When a (101̄0)-oriented LaPdPb surface (P6̄2m, no. 189) (6.7-Å-thick slab) is calculated with vdW-DF3-opt2, the density of states within about 0.2 eV of the Fermi level is 0.862 states/eV per atom.
We ran PBEsol on Y3CBi (P4/mbm) and found that its density of states within about 0.2 eV of the Fermi level is 0.624 states/eV per atom.
We ran r2SCAN on W₄Mo₃ (R3m, no. 160) and found that its density of states within about 0.2 eV of the Fermi level is 0.466 states/eV per atom.
When a free-standing 2D crystal of vanadium(IV) sulfide (Cmce, no. 64) (1 layer thick) is calculated with LDA, the density of states within about 0.2 eV of the Fermi level is 0.995 states/eV per atom and the largest spin moment on one atom is 0.016 μB.
We ran SG4 on a (101̄1) slab of Pt₂Sn₅ (thickness ≈ 8 Å, Ga substituted for the outermost Sn) and found that its density of states within about 0.2 eV of the Fermi level is 0.521 states/eV per atom.
We ran HSE06 on orthorhombic platinum monosilicide (Pnma, no. 62) and found that its density of states within about 0.2 eV of the Fermi level is 0.179 states/eV per atom.
When a (112̄0)-oriented ScAu₂AgGa₂ surface (P3̄m1, no. 164) (8.9-Å-thick slab) is calculated with LDA, the density of states within about 0.2 eV of the Fermi level is 0.545 states/eV per atom.
When a (100)-oriented HfWSi surface (Pnma, no. 62) (13.8-Å-thick slab) is calculated with LDA, the density of states within about 0.2 eV of the Fermi level is 0.515 states/eV per atom.
We ran r2SCAN on a (111) slab of Mn₈N (with a thickness of about 8 Å) (remark: doubtful: the cell isn't fully relaxed) and found that its density of states within about 0.2 eV of the Fermi level is 0.714 states/eV per atom, its spin polarisation near the Fermi level is -11.44 % and its largest spin moment on one atom is 3.726 μB.
When BaRhIrSn₂ (P4/nmm, no. 129) is calculated with r2SCAN-L, the density of states within about 0.2 eV of the Fermi level is 0.743 states/eV per atom.
When a (001)-oriented Sr₂PtI surface (P2₁/m, no. 11) (9.0-Å-thick slab) is calculated with r2SCAN, the density of states within about 0.2 eV of the Fermi level is 0.407 states/eV per atom.
When ScZnIn (P6₃mc, no. 186) is calculated with HISS, the density of states within about 0.2 eV of the Fermi level is 0.161 states/eV per atom.
When a (110)-oriented Zr₂Co₃Si₄ surface (Cmce, no. 64) (7.2-Å-thick slab) is calculated with r2SCAN+rVV10, the density of states within about 0.2 eV of the Fermi level is 0.699 states/eV per atom.
When VW₂Si₆ (I4/mmm, no. 139) is calculated with optB88-vdW, the density of states within about 0.2 eV of the Fermi level is 0.272 states/eV per atom.
We ran SOGGA on Zr₄CuC₂N (R3̄m, no. 166) and found that its density of states within about 0.2 eV of the Fermi level is 0.610 states/eV per atom.
We ran PBEsol on a (001)-oriented Nb₆Mo₅Pt surface (Immm, no. 71) (13.5-Å-thick slab) and found that its density of states within about 0.2 eV of the Fermi level is 0.807 states/eV per atom.
We ran HSE06 on HfNb₂Ge (Cmcm, no. 63) and found that its density of states within about 0.2 eV of the Fermi level is 0.504 states/eV per atom.
We ran PBEsol on a (010)-oriented FeAuSb₄ surface (P2₁/c, no. 14) (12.8-Å-thick slab) and found that its density of states within about 0.2 eV of the Fermi level is 0.480 states/eV per atom, its spin polarisation near the Fermi level is 2.70 % and its largest spin moment on one atom is 1.014 μB.
When a free-standing 2D crystal of BiSb₂Te₄ (R3̄m, no. 166) (2-layer) is calculated with HSE03, the density of states within about 0.2 eV of the Fermi level is 0.391 states/eV per atom.
When a (010)-oriented YScMn₂CSi₂ surface (Cm, no. 8) (9.2-Å-thick slab) is calculated with r2SCAN, the density of states within about 0.2 eV of the Fermi level is 0.556 states/eV per atom and the spin polarisation near the Fermi level is -2.98 %.
When MgSc2Sn2 (P4/mbm) is calculated with LDA, the density of states within about 0.2 eV of the Fermi level is 0.429 states/eV per atom.
When a (101̄0) slab of Mg₃RhCu₂In₃ (thickness ≈ 13 Å, indices referred to the ordered cell) is calculated with AM05, the density of states within about 0.2 eV of the Fermi level is 0.375 states/eV per atom.
When a (110)-oriented Ag₈Zn₂Ga surface (C2/m, no. 12) (7.8-Å-thick slab) is calculated with LDA, the density of states within about 0.2 eV of the Fermi level is 0.289 states/eV per atom.
We ran r2SCAN on a (001)-oriented TiTa₅W₆ surface (Immm, no. 71) (6.8-Å-thick slab) and found that its density of states within about 0.2 eV of the Fermi level is 0.969 states/eV per atom.
We ran TASK on a (110)-oriented Pt₃Ag₂ surface (I4/mmm, no. 139) (7.8-Å-thick slab) and found that its density of states within about 0.2 eV of the Fermi level is 0.747 states/eV per atom.
When a (100) film of CePd2Si2 (about 8 Å thick, with La for the outermost Ce) is calculated with PBEsol (remark: doubtful), the density of states within about 0.2 eV of the Fermi level is 1.036 states/eV per atom.
We ran GAM on HfPdNiAl (P6₃mc, no. 186) and found that its density of states within about 0.2 eV of the Fermi level is 0.597 states/eV per atom.
We ran r2SCAN on a (010)-oriented HfZr₂MoC₄ surface (C2/m, no. 12) (6.4-Å-thick slab) and found that its density of states within about 0.2 eV of the Fermi level is 0.336 states/eV per atom.
We ran HSE06 on the (10-10) surface of Hf3C2N (P-3m1) (11.2 Å film) and found that its density of states within about 0.2 eV of the Fermi level is 0.207 states/eV per atom.
We ran r2SCAN on a (101̄0)-oriented CaPtAl surface (P6̄2m, no. 189) (17.8-Å-thick slab) (remark: doubtful) and found that its density of states within about 0.2 eV of the Fermi level is 0.392 states/eV per atom.
When a (010)-oriented Cu₂InSeS₂ surface (Cc, no. 9) (11.6-Å-thick slab) is calculated with HSE06, the density of states within about 0.2 eV of the Fermi level is 0.428 states/eV per atom.
When a (100)-oriented TaNbIn surface (I4mm, no. 107) (8.7-Å-thick slab) is calculated with HSE06, the density of states within about 0.2 eV of the Fermi level is 0.793 states/eV per atom.